Relaxed structures from a DFT study of Hf at the Σ7 (321)[-111] symmetric tilt grain boundary in bcc Mo

They can include metastable forms and reference structures, such as a clean host or a free molecule. Learned potentials proposed many of the starting structures, and made any amorphous part.

A periodic cell (HfMo149), relaxed in r2SCAN with the first 20 atoms held:
150
Lattice="7.2764 6.8065 0 -6.3669 6.8065 0 0 0 25.7458" pbc="T T T"
Mo -0.894 1.156 0.536
Mo -4.533 7.961 0.536
Mo -1.804 7.962 0.536
Mo 0.925 7.962 0.536
Mo 3.654 7.962 0.536
Mo -1.869 3.673 0.943
Mo 0.859 3.672 0.943
Mo 3.588 3.673 0.943
Mo -0.05 10.479 0.943
Mo 2.678 10.479 0.943
Mo 0.036 1.312 23.963
Mo -3.602 8.119 23.963
Mo -0.873 8.119 23.963
Mo 1.855 8.119 23.963
Mo 4.584 8.119 23.963
Mo -2.767 5.698 24.999
Mo -0.039 5.698 24.999
Mo 2.69 5.698 24.999
Mo 5.419 5.698 24.999
Mo 1.78 12.504 24.999
Mo -5.471 5.996 2.037
Mo -2.745 5.998 2.043
Mo -0.012 5.997 2.038
Mo 2.716 5.998 2.04
Mo 5.444 5.997 2.041
Mo -0.018 1.683 2.897
Mo -3.658 8.492 2.896
Mo -0.927 8.493 2.894
Mo 1.803 8.492 2.895
Mo 4.53 8.492 2.893
Mo -3.646 4.073 3.635
Mo -0.919 4.072 3.632
Mo 1.811 4.071 3.633
Mo -1.827 10.878 3.635
Mo 0.901 10.88 3.638
Mo -4.573 6.506 4.539
Mo -1.84 6.506 4.528
Mo 0.884 6.506 4.529
Mo 3.614 6.504 4.535
Mo 6.341 6.508 4.535
Mo -1.845 2.142 5.372
Mo 0.878 2.149 5.367
Mo -2.756 8.949 5.362
Mo -0.022 8.947 5.362
Mo 2.704 8.946 5.37
Mo -2.745 4.556 6.185
Mo -0.015 4.56 6.18
Mo 2.707 4.565 6.186
Mo -0.929 11.358 6.195
Mo 1.798 11.359 6.189
Mo -0.023 0.185 7.041
Mo -3.673 6.99 7.002
Mo -0.924 7 7.037
Mo 1.801 7 7.037
Mo 4.529 7.002 7.053
Mo -0.937 2.633 7.911
Mo 1.788 2.629 7.911
Mo 0.893 9.433 7.911
Mo 3.612 9.421 7.914
Mo -1.825 9.467 7.878
Mo -4.557 5.028 8.711
Mo -1.822 4.998 8.692
Mo 0.895 5.032 8.699
Mo 3.624 5.044 8.704
Mo -0.008 11.835 8.706
Mo -5.512 7.496 9.564
Hf -2.734 7.512 9.567
Mo 0.039 7.504 9.563
Mo 2.71 7.496 9.563
Mo 5.462 7.498 9.561
Mo -2.736 3.053 10.519
Mo -0.007 3.071 10.538
Mo -0.91 9.891 10.539
Mo 1.811 9.874 10.536
Mo 2.7 3.122 10.557
Mo -3.699 5.418 11.138
Mo -0.962 5.47 11.101
Mo 1.773 5.486 11.1
Mo 4.513 5.496 11.1
Mo 0.865 12.286 11.11
Mo -0.883 1.114 12.136
Mo -4.51 7.928 12.131
Mo 0.937 7.925 12.133
Mo 3.665 7.912 12.117
Mo -1.783 7.937 12.177
Mo -2.752 5.703 13.439
Mo -0.025 5.676 13.423
Mo 2.704 5.672 13.42
Mo 5.43 5.684 13.427
Mo 1.784 12.495 13.435
Mo -1.774 3.161 13.797
Mo 0.952 3.157 13.814
Mo -2.686 9.971 13.821
Mo 0.051 9.97 13.82
Mo 2.776 9.973 13.803
Mo -4.539 7.641 14.929
Mo -1.798 7.639 14.941
Mo 0.924 7.636 14.922
Mo 3.649 7.64 14.919
Mo 6.377 7.639 14.929
Mo -3.625 5.134 15.78
Mo -0.894 5.133 15.778
Mo 1.833 5.134 15.777
Mo 4.56 5.135 15.778
Mo 0.923 11.94 15.78
Mo 2.731 2.749 16.519
Mo 0.001 2.75 16.517
Mo -0.905 9.556 16.52
Mo 1.825 9.555 16.515
Mo 4.55 9.557 16.513
Mo -5.436 7.116 17.419
Mo -2.706 7.115 17.421
Mo 0.027 7.115 17.42
Mo 2.752 7.117 17.415
Mo 5.479 7.117 17.416
Mo -1.799 4.673 18.253
Mo 0.929 4.673 18.253
Mo 3.658 4.673 18.253
Mo 0.02 11.479 18.253
Mo 2.749 11.479 18.253
Mo -0.9 2.252 19.069
Mo 1.83 2.252 19.07
Mo -1.808 9.059 19.071
Mo 0.921 9.058 19.07
Mo 3.649 9.058 19.069
Mo -3.624 6.614 19.929
Mo -0.895 6.614 19.928
Mo 1.834 6.614 19.928
Mo 4.562 6.614 19.927
Mo 0.923 13.421 19.927
Mo -2.713 4.183 20.796
Mo 0.016 4.183 20.796
Mo 2.744 4.183 20.796
Mo -0.894 10.989 20.796
Mo 1.834 10.989 20.796
Mo 0.916 1.772 21.576
Mo -2.722 8.578 21.577
Mo 0.007 8.579 21.576
Mo 2.736 8.578 21.576
Mo 5.464 8.578 21.576
Mo -4.546 6.106 22.438
Mo -1.817 6.106 22.439
Mo 0.911 6.106 22.439
Mo 3.64 6.106 22.439
Mo 6.369 6.106 22.438
Mo -0.916 3.728 23.409
Mo 1.813 3.727 23.409
Mo -1.826 10.534 23.409
Mo 0.903 10.534 23.408
Mo 3.631 10.534 23.408

A periodic cell (HfMo149), relaxed in r2SCAN with the first 20 atoms held:
150
Lattice="7.2764 6.8065 0 -6.3669 6.8065 0 0 0 25.7458" pbc="T T T"
Mo -0.894 1.156 0.536
Mo -4.533 7.961 0.536
Mo -1.804 7.962 0.536
Mo 0.925 7.962 0.536
Mo 3.654 7.962 0.536
Mo -1.869 3.673 0.943
Mo 0.859 3.672 0.943
Mo 3.588 3.673 0.943
Mo -0.05 10.479 0.943
Mo 2.678 10.479 0.943
Mo 0.036 1.312 23.963
Mo -3.602 8.119 23.963
Mo -0.873 8.119 23.963
Mo 1.855 8.119 23.963
Mo 4.584 8.119 23.963
Mo -2.767 5.698 24.999
Mo -0.039 5.698 24.999
Mo 2.69 5.698 24.999
Mo 5.419 5.698 24.999
Mo 1.78 12.504 24.999
Mo -5.475 6.012 2.041
Mo -2.747 6.012 2.043
Mo -0.019 6.013 2.041
Mo 2.71 6.013 2.042
Mo 5.44 6.012 2.041
Mo -0.023 1.709 2.891
Mo -3.661 8.516 2.891
Mo -0.933 8.516 2.892
Mo 1.796 8.516 2.891
Mo 4.524 8.516 2.892
Mo -3.651 4.097 3.631
Mo -0.922 4.097 3.633
Mo 1.807 4.097 3.628
Mo -1.833 10.904 3.632
Mo 0.896 10.904 3.631
Mo -4.581 6.54 4.531
Mo -1.854 6.541 4.529
Mo 0.876 6.54 4.529
Mo 3.605 6.539 4.529
Mo 6.335 6.539 4.53
Mo -1.851 2.178 5.365
Mo 0.878 2.179 5.366
Mo -2.762 8.987 5.368
Mo -0.033 8.987 5.366
Mo 2.697 8.987 5.365
Mo -2.752 4.602 6.18
Mo -0.026 4.601 6.172
Mo 2.704 4.603 6.183
Mo -0.931 11.409 6.18
Mo 1.799 11.409 6.182
Mo -0.023 0.243 7.039
Mo 4.523 7.049 7.035
Mo -3.664 7.05 7.04
Mo -0.938 7.05 7.039
Mo 1.792 7.053 7.035
Mo -0.938 2.675 7.913
Mo 1.79 2.677 7.916
Mo -1.853 9.486 7.914
Mo 0.875 9.484 7.912
Mo 3.61 9.479 7.912
Mo -4.562 5.08 8.679
Mo -1.84 5.085 8.679
Mo 0.884 5.085 8.672
Mo 3.624 5.084 8.673
Mo -0.015 11.89 8.68
Mo -0.03 7.577 9.544
Mo 2.709 7.573 9.537
Mo 5.448 7.564 9.542
Mo -5.47 7.565 9.553
Mo -2.749 7.565 9.553
Mo -2.735 3.115 10.547
Mo 1.809 9.932 10.537
Mo -0.008 3.116 10.553
Mo 2.724 3.132 10.557
Mo -0.916 9.931 10.554
Mo 1.717 5.567 10.979
Mo 4.511 5.568 11.04
Mo -3.691 5.544 11.067
Mo -0.98 5.546 11.056
Mo 0.875 12.358 11.05
Mo -0.879 1.125 12.129
Mo -4.521 7.925 12.13
Mo -1.789 7.931 12.128
Mo 0.934 7.934 12.134
Mo 3.667 7.943 12.106
Hf 2.714 5.531 13.341
Mo -2.748 5.61 13.393
Mo -0.077 5.598 13.383
Mo 5.499 5.593 13.376
Mo 1.796 12.406 13.388
Mo -1.782 3.088 13.837
Mo 0.926 3.076 13.866
Mo -2.651 9.81 13.902
Mo 0.054 9.903 13.865
Mo 2.771 9.916 13.853
Mo -4.549 7.555 14.929
Mo -1.812 7.571 14.929
Mo 0.914 7.556 14.917
Mo 3.668 7.59 14.941
Mo 6.379 7.563 14.924
Mo -3.627 5.082 15.77
Mo -0.907 5.071 15.774
Mo 1.814 5.074 15.81
Mo 4.561 5.083 15.766
Mo 0.926 11.883 15.781
Mo -0.009 2.685 16.523
Mo 2.731 2.683 16.538
Mo -0.899 9.495 16.54
Mo 1.818 9.502 16.527
Mo 4.542 9.488 16.515
Mo -5.441 7.062 17.422
Mo -2.712 7.064 17.422
Mo 0.017 7.071 17.419
Mo 2.751 7.066 17.422
Mo 5.481 7.062 17.426
Mo -1.8 4.631 18.257
Mo 0.929 4.629 18.25
Mo 3.661 4.627 18.258
Mo 0.017 11.433 18.256
Mo 2.749 11.43 18.255
Mo -0.903 2.214 19.069
Mo 1.825 2.214 19.071
Mo -1.81 9.018 19.077
Mo 0.919 9.016 19.075
Mo 3.647 9.018 19.071
Mo -3.627 6.58 19.932
Mo -0.897 6.576 19.928
Mo 1.832 6.579 19.927
Mo 4.561 6.579 19.93
Mo 0.923 13.385 19.931
Mo -2.716 4.156 20.8
Mo 0.012 4.156 20.805
Mo 2.741 4.155 20.797
Mo -0.896 10.961 20.8
Mo 1.833 10.963 20.8
Mo 0.914 1.747 21.576
Mo -2.723 8.553 21.576
Mo 0.007 8.553 21.578
Mo 2.735 8.554 21.577
Mo 5.463 8.553 21.577
Mo -4.548 6.09 22.442
Mo -1.82 6.09 22.444
Mo 0.909 6.09 22.441
Mo 3.637 6.089 22.442
Mo 6.366 6.09 22.443
Mo -0.915 3.719 23.411
Mo 1.814 3.719 23.416
Mo -1.826 10.526 23.413
Mo 0.903 10.526 23.413
Mo 3.632 10.525 23.413

A slab (HfMo149), relaxed in r2SCAN with the first 20 atoms held:
150
Lattice="7.2764 6.8065 0 -6.3669 6.8065 0 0 0 37.22" pbc="T T F"
Mo 0.014 1.483 17.141
Mo -3.624 8.29 17.141
Mo -0.895 8.29 17.141
Mo 1.833 8.29 17.141
Mo 4.562 8.29 17.141
Mo -2.746 5.765 18.059
Mo -0.018 5.765 18.059
Mo 2.711 5.765 18.059
Mo 5.44 5.765 18.059
Mo 1.801 12.571 18.059
Mo -0.871 1.008 19.441
Mo -4.51 7.814 19.441
Mo -1.781 7.814 19.441
Mo 0.948 7.814 19.441
Mo 3.676 7.814 19.441
Mo -1.858 3.556 19.504
Mo 0.871 3.555 19.504
Mo 3.599 3.556 19.504
Mo -0.039 10.362 19.504
Mo 2.69 10.362 19.504
Mo -2.735 5.772 6.504
Mo -0.006 5.772 6.504
Mo 2.722 5.772 6.504
Mo 5.451 5.772 6.504
Mo 1.813 12.579 6.504
Mo -1.853 3.373 7.246
Mo 0.875 3.373 7.246
Mo 3.604 3.373 7.246
Mo -0.034 10.179 7.246
Mo 2.694 10.179 7.246
Mo -4.537 7.755 7.955
Mo -1.809 7.755 7.955
Mo 0.92 7.755 7.955
Mo 3.649 7.755 7.955
Mo 6.377 7.755 7.955
Mo -3.601 5.326 8.821
Mo -0.872 5.326 8.821
Mo 1.856 5.326 8.821
Mo 4.585 5.326 8.821
Mo 0.947 12.133 8.821
Mo -2.688 2.895 9.653
Mo 0.041 2.895 9.653
Mo 2.77 2.895 9.653
Mo -0.869 9.702 9.653
Mo 1.86 9.702 9.653
Mo -5.424 7.269 10.501
Mo -2.695 7.269 10.501
Mo 0.033 7.269 10.501
Mo 2.762 7.269 10.501
Mo 5.491 7.269 10.501
Mo -1.807 4.83 11.369
Mo 0.921 4.83 11.369
Mo 3.65 4.83 11.369
Mo 0.012 11.636 11.369
Mo 2.74 11.636 11.369
Mo -0.899 2.401 12.2
Mo 1.83 2.401 12.2
Mo -1.808 9.207 12.2
Mo 0.92 9.207 12.2
Mo 3.649 9.207 12.2
Mo -3.63 6.779 13.039
Mo -0.902 6.778 13.04
Mo 1.827 6.779 13.039
Mo 4.556 6.779 13.039
Mo 0.917 13.585 13.039
Mo -2.714 4.347 13.892
Mo 0.015 4.346 13.892
Mo 2.743 4.346 13.892
Mo -0.895 11.153 13.892
Mo 1.834 11.153 13.892
Mo 0.92 1.927 14.705
Mo -2.718 8.733 14.705
Mo 0.01 8.733 14.705
Mo 2.739 8.733 14.705
Mo 5.468 8.733 14.705
Mo -4.546 6.284 15.543
Mo -1.817 6.284 15.543
Mo 0.912 6.284 15.543
Mo 3.64 6.284 15.543
Mo 6.369 6.284 15.543
Mo -0.895 3.864 16.473
Mo 1.834 3.864 16.474
Mo -1.805 10.67 16.474
Mo 0.924 10.67 16.474
Mo 3.653 10.67 16.474
Mo -2.746 5.81 20.861
Mo -0.023 5.812 20.867
Mo 2.706 5.812 20.867
Mo 5.435 5.812 20.866
Mo 1.798 12.62 20.869
Mo 0.004 1.536 21.75
Mo -3.634 8.342 21.752
Mo -0.907 8.341 21.752
Mo 1.823 8.341 21.752
Mo 4.552 8.341 21.75
Mo -3.631 3.91 22.441
Mo -0.901 3.909 22.445
Mo 1.829 3.91 22.441
Mo -1.81 10.717 22.441
Mo 0.917 10.715 22.437
Mo -4.561 6.336 23.357
Mo -1.837 6.338 23.37
Mo 0.896 6.338 23.366
Mo 3.624 6.338 23.365
Mo 6.353 6.338 23.365
Mo -1.83 1.977 24.186
Mo 0.903 1.971 24.196
Mo -2.74 8.78 24.197
Mo -0.011 8.783 24.192
Mo 2.72 8.783 24.188
Mo -2.734 4.398 25.009
Mo -0.007 4.394 25.004
Mo 2.723 4.391 25.005
Mo -0.915 11.196 25.008
Mo 1.817 11.201 25.014
Mo -0.002 0.02 25.853
Mo -3.639 6.824 25.881
Mo -0.91 6.824 25.864
Mo 1.808 6.826 25.864
Mo 4.542 6.82 25.856
Mo -0.897 2.467 26.717
Mo 1.826 2.472 26.721
Mo -1.81 9.265 26.714
Mo 0.925 9.264 26.713
Mo 3.653 9.269 26.718
Mo -4.53 4.879 27.566
Mo -1.792 4.888 27.569
Mo 0.939 4.889 27.564
Mo 3.658 4.891 27.564
Mo 0.02 11.681 27.568
Mo -5.45 7.317 28.397
Mo -2.727 7.317 28.381
Mo -0.012 7.327 28.44
Mo 2.744 7.319 28.391
Mo 5.477 7.322 28.391
Mo -0.891 9.78 29.235
Mo -2.736 2.935 29.264
Mo 2.734 2.926 29.271
Mo -0.022 2.972 29.261
Mo 1.829 9.76 29.264
Mo -0.935 5.332 29.989
Mo -3.659 5.392 29.977
Mo 1.772 5.36 29.987
Mo 4.488 5.371 29.979
Mo 0.854 12.165 29.979
Mo -4.662 7.776 30.718
Mo 0.971 7.773 30.717
Mo 3.611 7.755 30.716
Mo 6.325 7.766 30.703
Hf -1.891 7.836 30.982

A slab (HfMo149), relaxed in r2SCAN with the first 20 atoms held:
150
Lattice="7.2764 6.8065 0 -6.3669 6.8065 0 0 0 37.22" pbc="T T F"
Mo 0.014 1.483 17.141
Mo -3.624 8.29 17.141
Mo -0.895 8.29 17.141
Mo 1.833 8.29 17.141
Mo 4.562 8.29 17.141
Mo -2.746 5.765 18.059
Mo -0.018 5.765 18.059
Mo 2.711 5.765 18.059
Mo 5.44 5.765 18.059
Mo 1.801 12.571 18.059
Mo -0.871 1.008 19.441
Mo -4.51 7.814 19.441
Mo -1.781 7.814 19.441
Mo 0.948 7.814 19.441
Mo 3.676 7.814 19.441
Mo -1.858 3.556 19.504
Mo 0.871 3.555 19.504
Mo 3.599 3.556 19.504
Mo -0.039 10.362 19.504
Mo 2.69 10.362 19.504
Mo -2.751 5.789 6.517
Mo 0.001 5.801 6.497
Mo 5.434 5.787 6.509
Mo 2.696 5.892 6.477
Mo 1.821 12.61 6.497
Hf -2.753 10.101 6.944
Mo 0.802 3.376 7.231
Mo 0.07 10.182 7.234
Mo 2.697 10.2 7.245
Mo -1.842 3.383 7.256
Mo -1.784 7.71 8.001
Mo -4.545 7.772 7.979
Mo 0.924 7.78 7.964
Mo 3.652 7.775 7.965
Mo 6.371 7.765 7.964
Mo -3.603 5.331 8.83
Mo -0.863 5.341 8.829
Mo 1.886 5.307 8.787
Mo 4.587 5.327 8.812
Mo 0.947 12.14 8.821
Mo -0.894 9.711 9.624
Mo -2.688 2.903 9.662
Mo 0.037 2.898 9.66
Mo 2.763 2.891 9.66
Mo 1.865 9.708 9.67
Mo -5.436 7.267 10.507
Mo -2.696 7.269 10.517
Mo 0.044 7.268 10.509
Mo 2.762 7.271 10.502
Mo 5.484 7.26 10.5
Mo -1.806 4.836 11.373
Mo 0.922 4.84 11.365
Mo 3.649 4.83 11.365
Mo 0.011 11.635 11.368
Mo 2.739 11.637 11.375
Mo -0.894 2.407 12.204
Mo 1.835 2.406 12.186
Mo -1.804 9.21 12.199
Mo 0.917 9.208 12.195
Mo 3.654 9.206 12.201
Mo -3.631 6.785 13.039
Mo -0.899 6.781 13.043
Mo 1.83 6.778 13.039
Mo 4.556 6.778 13.037
Mo 0.916 13.59 13.034
Mo -2.714 4.349 13.895
Mo 0.02 4.345 13.888
Mo 2.745 4.347 13.888
Mo -0.895 11.154 13.89
Mo 1.834 11.154 13.893
Mo 0.919 1.928 14.712
Mo -2.72 8.736 14.701
Mo 0.012 8.734 14.704
Mo 2.74 8.735 14.705
Mo 5.468 8.735 14.705
Mo -4.548 6.285 15.542
Mo -1.816 6.284 15.542
Mo 0.912 6.284 15.544
Mo 3.64 6.284 15.542
Mo 6.368 6.283 15.544
Mo -0.896 3.865 16.476
Mo 1.833 3.864 16.474
Mo -1.805 10.669 16.474
Mo 0.924 10.671 16.474
Mo 3.653 10.67 16.474
Mo -2.75 5.811 20.866
Mo -0.02 5.811 20.867
Mo 2.709 5.81 20.867
Mo 5.437 5.81 20.866
Mo 1.799 12.617 20.867
Mo 0.005 1.532 21.751
Mo -3.633 8.339 21.752
Mo -0.904 8.338 21.752
Mo 1.824 8.338 21.752
Mo 4.553 8.338 21.752
Mo -3.628 3.907 22.44
Mo -0.9 3.908 22.44
Mo 1.829 3.908 22.44
Mo -1.809 10.714 22.44
Mo 0.919 10.714 22.44
Mo -4.562 6.333 23.366
Mo -1.833 6.333 23.366
Mo 0.896 6.333 23.366
Mo 3.624 6.333 23.366
Mo 6.353 6.333 23.366
Mo -1.83 1.972 24.19
Mo 0.898 1.972 24.19
Mo -2.74 8.779 24.19
Mo -0.011 8.778 24.19
Mo 2.717 8.779 24.19
Mo -2.734 4.387 25.006
Mo -0.005 4.387 25.006
Mo 2.724 4.387 25.006
Mo -0.914 11.194 25.006
Mo 1.814 11.194 25.006
Mo -0.007 0.013 25.859
Mo -3.646 6.819 25.859
Mo -0.917 6.819 25.859
Mo 1.812 6.819 25.859
Mo 4.54 6.819 25.859
Mo -0.895 2.455 26.722
Mo 1.833 2.455 26.721
Mo -1.805 9.262 26.721
Mo 0.924 9.262 26.721
Mo 3.653 9.262 26.721
Mo -4.524 4.881 27.568
Mo -1.796 4.88 27.568
Mo 0.933 4.881 27.568
Mo 3.662 4.881 27.568
Mo 0.024 11.687 27.568
Mo -5.44 7.316 28.402
Mo -2.712 7.316 28.402
Mo 0.017 7.316 28.402
Mo 2.746 7.316 28.402
Mo 5.474 7.316 28.402
Mo -2.735 2.935 29.27
Mo -0.006 2.935 29.27
Mo 2.723 2.935 29.27
Mo -0.916 9.742 29.27
Mo 1.813 9.742 29.27
Mo -3.695 5.36 29.975
Mo -0.966 5.361 29.975
Mo 1.762 5.36 29.975
Mo 4.491 5.36 29.975
Mo 0.853 12.167 29.975
Mo -4.576 7.757 30.719
Mo -1.847 7.757 30.719
Mo 0.881 7.757 30.719
Mo 3.61 7.757 30.719
Mo 6.339 7.757 30.719

A slab (HfMo149), relaxed in r2SCAN with the first 20 atoms held:
150
Lattice="7.2764 6.8065 0 -6.3669 6.8065 0 0 0 37.22" pbc="T T F"
Mo 0.014 1.483 17.141
Mo -3.624 8.29 17.141
Mo -0.895 8.29 17.141
Mo 1.833 8.29 17.141
Mo 4.562 8.29 17.141
Mo -2.746 5.765 18.059
Mo -0.018 5.765 18.059
Mo 2.711 5.765 18.059
Mo 5.44 5.765 18.059
Mo 1.801 12.571 18.059
Mo -0.871 1.008 19.441
Mo -4.51 7.814 19.441
Mo -1.781 7.814 19.441
Mo 0.948 7.814 19.441
Mo 3.676 7.814 19.441
Mo -1.858 3.556 19.504
Mo 0.871 3.555 19.504
Mo 3.599 3.556 19.504
Mo -0.039 10.362 19.504
Mo 2.69 10.362 19.504
Mo -2.734 5.774 6.504
Mo -0.005 5.774 6.504
Mo 2.724 5.774 6.504
Mo 5.452 5.774 6.504
Mo 1.814 12.58 6.504
Mo -1.852 3.375 7.246
Mo 0.877 3.375 7.246
Mo 3.605 3.375 7.246
Mo -0.033 10.181 7.246
Mo 2.696 10.181 7.246
Mo -4.536 7.757 7.955
Mo -1.808 7.757 7.955
Mo 0.921 7.757 7.955
Mo 3.65 7.757 7.955
Mo 6.378 7.757 7.955
Mo -3.6 5.328 8.821
Mo -0.872 5.328 8.821
Mo 1.857 5.328 8.821
Mo 4.586 5.328 8.82
Mo 0.948 12.135 8.82
Mo -2.687 2.897 9.653
Mo 0.042 2.897 9.653
Mo 2.771 2.897 9.653
Mo -0.868 9.704 9.653
Mo 1.861 9.704 9.653
Mo -5.423 7.271 10.501
Mo -2.695 7.271 10.501
Mo 0.034 7.271 10.501
Mo 2.763 7.271 10.501
Mo 5.492 7.271 10.501
Mo -1.807 4.832 11.369
Mo 0.922 4.832 11.369
Mo 3.651 4.832 11.369
Mo 0.013 11.638 11.369
Mo 2.741 11.638 11.369
Mo -0.898 2.402 12.2
Mo 1.83 2.402 12.2
Mo -1.808 9.209 12.2
Mo 0.921 9.209 12.2
Mo 3.65 9.209 12.2
Mo -3.63 6.78 13.039
Mo -0.901 6.78 13.039
Mo 1.827 6.78 13.039
Mo 4.556 6.78 13.039
Mo 0.918 13.586 13.039
Mo -2.714 4.348 13.892
Mo 0.015 4.348 13.892
Mo 2.744 4.347 13.892
Mo -0.895 11.154 13.892
Mo 1.834 11.154 13.892
Mo 0.92 1.928 14.705
Mo -2.718 8.734 14.705
Mo 0.011 8.734 14.705
Mo 2.739 8.734 14.705
Mo 5.468 8.734 14.705
Mo -4.546 6.285 15.542
Mo -1.817 6.285 15.543
Mo 0.912 6.285 15.543
Mo 3.64 6.285 15.543
Mo 6.369 6.285 15.542
Mo -0.895 3.864 16.474
Mo 1.834 3.864 16.474
Mo -1.804 10.671 16.474
Mo 0.925 10.671 16.474
Mo 3.653 10.671 16.474
Mo -2.751 5.811 20.867
Mo -0.021 5.81 20.866
Mo 2.708 5.81 20.866
Mo 5.435 5.81 20.865
Mo 1.798 12.618 20.866
Mo 0.005 1.534 21.749
Mo -0.905 8.339 21.75
Mo -3.636 8.34 21.753
Mo 1.823 8.338 21.751
Mo 4.553 8.34 21.75
Mo -3.629 3.908 22.438
Mo -0.899 3.906 22.442
Mo 1.828 3.909 22.446
Mo -1.81 10.715 22.442
Mo 0.919 10.714 22.438
Mo -4.563 6.336 23.368
Mo -1.834 6.334 23.365
Mo 0.895 6.333 23.365
Mo 3.624 6.334 23.366
Mo 6.352 6.338 23.367
Mo -1.825 1.975 24.189
Mo 0.905 1.975 24.201
Mo -2.737 8.778 24.191
Mo -0.015 8.78 24.191
Mo 2.72 8.777 24.186
Mo -2.733 4.39 25.004
Mo -0.008 4.395 25.012
Mo 2.721 4.389 25.01
Mo -0.918 11.195 25.004
Mo 1.811 11.196 25.001
Mo -0.008 0.011 25.861
Mo -3.646 6.817 25.858
Mo -0.917 6.82 25.858
Mo 1.81 6.82 25.859
Mo 4.54 6.815 25.861
Mo -0.894 2.45 26.718
Mo 1.825 2.453 26.715
Mo -1.82 9.265 26.733
Mo 0.921 9.26 26.704
Mo 3.653 9.265 26.711
Mo -4.527 4.872 27.56
Mo -1.798 4.888 27.569
Mo 0.932 4.883 27.58
Mo 3.665 4.901 27.563
Mo 0.023 11.685 27.562
Mo -5.434 7.317 28.415
Mo -2.709 7.291 28.404
Mo 0.007 7.326 28.384
Mo 2.742 7.336 28.393
Mo 5.479 7.315 28.397
Mo -2.709 2.934 29.253
Mo -0.055 2.931 29.28
Mo -0.837 9.743 29.272
Mo 1.81 9.737 29.262
Hf 2.743 2.972 29.431
Mo -3.716 5.327 29.982
Mo -0.975 5.354 30.009
Mo 4.51 5.405 29.977
Mo 1.715 5.487 30.021
Mo 0.848 12.15 29.977
Mo -1.843 7.687 30.718
Mo 6.34 7.736 30.738
Mo 0.907 7.754 30.742
Mo 3.627 7.793 30.717
Mo -4.63 7.589 30.789
